{"formula": "orthorhombic CaCu2O4", "sg": "Pmna", "case": "mercury-on-copper substitution (Hg_Cu), substitution level 1/8", "xc": "r²SCAN", "cell spin magnetic moment [μ_B]": 1, "largest local magnetic moment (spin contribution) [μ_B]": 0.197}
{"formula": "awaruite (Ni3Fe)", "case": "beryllium-on-nickel substitution (Be_Ni), substitution level 1/24", "xc": "MS1", "remark": "doubtful", "cell spin magnetic moment [μ_B]": 40.73}
{"formula": "cubic ZnO2", "sg": "Pa-3", "case": "zirconium-on-zinc substitution (Zr_Zn), substitution level 1/16", "xc": "PBEsol+U", "cell spin magnetic moment [μ_B]": 1.998, "largest local magnetic moment (spin contribution) [μ_B]": 0.237}
{"formula": "orthorhombic BaSi2", "sg": "Pnma", "case": "molybdenum-on-silicon substitution (Mo_Si) (site 1 of 3), substitution level 1/16", "xc": "LDA", "remark": "doubtful: the moment doesn't fit the electron count, so bands are partly filled on this k-mesh", "cell spin magnetic moment [μ_B]": 1.662, "largest local magnetic moment (spin contribution) [μ_B]": 0.913}
{"formula": "Li2MnBr4", "sg": "Cmmm", "case": "Cd substituting for Li, 1 in 8", "xc": "PBEsol", "remark": "doubtful", "cell spin magnetic moment [μ_B]": 19}
{"formula": "orthorhombic Ta2O5", "sg": "Pmmn", "case": "germanium-on-oxygen substitution (Ge_O) (site 1 of 3), dopant: Ge, 10%", "xc": "r²SCAN", "remark": "doubtful: the moment doesn't fit the electron count, so bands are partly filled on this k-mesh", "cell spin magnetic moment [μ_B]": 0.857, "largest local magnetic moment (spin contribution) [μ_B]": 0.299}
{"formula": "tetragonal CaMg6ZnO8", "sg": "P4/mmm", "case": "neutral lithium in an interstitial position (Li_i), 32 atoms/cell", "xc": "PBEsol", "remark": "doubtful", "cell spin magnetic moment [μ_B]": 0.047, "largest local magnetic moment (spin contribution) [μ_B]": 0.013}
{"formula": "trigonal VBr2", "sg": "P-3m1", "case": "neutral bromine vacancy (Vac_Br), 27 atoms/cell", "xc": "rVV10", "remark": "not the ground state", "cell spin magnetic moment [μ_B]": 28, "largest local magnetic moment (spin contribution) [μ_B]": 2.800}